Calculations on Li3AlP2 (P-4m2) with r2SCAN+rVV10 yield a volume of 15 Å³ per atom.
Calculations on Hf2CdN (P63/mmc) with r2SCAN meta-GGA yield a volume of 17 Å³ per atom.
With r2SCAN meta-GGA, we obtain for Cr2AlB2 MAB phase a volume of 9 Å³ per atom.
With r2SCAN meta-GGA, we obtain for YPt2Be2C (I4/mmm) a volume of 14 Å³ per atom.